Calculated properties

Task: estimate the PBE result for DyIr2B (space group P6222).
Answer: E_f -0.68 eV per atom

Q: What does r²SCANh give for NaLi3SiS4 (space group Cc)?
A: The E_f is -1.34 eV per atom.

Task: estimate the r²SCAN result for Ca2AuIn (space group Cmcm).
Answer: E_f -0.56 eV per atom

Task: estimate the r²SCAN+U result for VReCl6 (space group P312).
Answer: E_f -1.16 eV per atom